DFT results

With DD-RSH-CAM with spin-orbit coupling, we obtain for RbPbI3 (Pnma) a calculated DD-RSH-CAM direct–fundamental gap difference E_g,dir − E_g of 0.07 eV. With DD-r2SCANH with spin-orbit coupling, we obtain for tetragonal Be2GeSiN4 (I-4) a smallest vertical gap relative to the band gap E_g, both from DD-r2SCANH of 0.13 eV. Calculations on rhombohedral nickel sesquioxide (Ni2O3) (R-3c) with DFT-r2SCAN yield an average interband ε_2 from 800 to 2500 nm of 19.3, a spectrally averaged (700–1350 nm) volume-normalised absorption of a small nanosphere in water of 13.8 μm² per μm³ and a spectrally averaged (400–700 nm) volume-normalised absorption of a small nanosphere in water of 18.7 μm² per μm³. Calculations on monoclinic NaP4N7 (C2/c) with DFT-HSE06 yield a BTE-calculated κ_latt in the direction of easiest heat flow at 300 K (DFT-HSE06) of 28.78 W/(m K).